Q: What does HSE give for VCu<sub>3</sub>S<sub>3</sub>Se [R3m]?
A: The mean atomic volume is 20.9 Å3/atom.

Q: What does GGA-PBEsol give for the barium tin nitride BaSnN<sub>2</sub> [I-42d]?
A: The ε(0) is 18.7.